DFT results

TaSi2C3 (space group Cmc2_1), (1 1 0) face, 14.8 Å thin film / TASK / E_vac − EF 3.0 eV
Sn6AsTe3S2 (space group C2/m), (0 1 0) face, 19.1 Å thin film / HSE06 / E_vac − EF 4.6 eV
AuAg4In, (100) film, ~13 Å thick, indexed on the ordered crystal's axes, outermost Ag replaced by Cu / PBEsol / E_vac − EF 4.6 eV
Fe3Ir8 (space group C2/m), (1 0 0) face, 12.2 Å thin film / r²SCAN (remark: doubtful) / E_vac − EF 5.0 eV
IrRh2Pt (space group R-3m), (10-10) face, 7.8 Å thin film / PBEsol / E_vac − EF 5.3 eV
CrNi2 (space group I4/mmm), (001) surface, 16.0 Å film / LDA / E_vac − EF 4.3 eV
Ti3CuZn2 (space group P4/mmm), (1 1 0) face, 3.9 Å thin film / r²SCAN / E_vac − EF 3.8 eV
TiTa2Mo (space group Immm), (0 1 0) face, 6.9 Å thin film / HSE06 / E_vac − EF 4.8 eV
RuNi3Cu2 (space group P3m1), (11-20) face, 7.6 Å thin film / PBEsol / E_vac − EF 4.6 eV
Sc2PtPd (space group Fm-3m), (1 1 0) face, 9.2 Å thin film / HSE06 / E_vac − EF 3.6 eV
Pt2Se3Te (space group P2_1/m), sheet, 3-layer / r²SCAN / E_vac − EF 5.0 eV
IrZnGa (space group P-62m), (10-10) surface, 8.2 Å film / PBEsol / E_vac − EF 4.7 eV